Calculated properties

crystal & space group & case & method & result \\
\hline
Cs$_{3}$C$_{8}$(0001) surface & R$\bar{3}$m, rhombohedral & another cut of the same face & r²SCAN+rVV10 & workfunction 1.9 eV \\
Si: the Si(001) surface with 2 Sn and 1 H added, structure 1b9fef & - & - & our DFT code (PBEsol) & relative energy (starting structure = 0) 0.06 eV \\
Ag–0.14 at.% Cu alloy (40 nm grain size, Σ5(310) GBs) & - & - & VASP (PBEsol) with Borisov's relation & Ag grain-boundary diffusion activation energy at the post-anneal solute coverage 0.331 eV; in-grain solute concentration c$_{g}$ 0.122 at%; segregation energy E$_{seg}$ -0.227 eV \\
Hf$_{2}$Ga$_{3}$ & Fdd2, orthorhombic & - & r2SCAN & calculated band gap 0.0 eV \\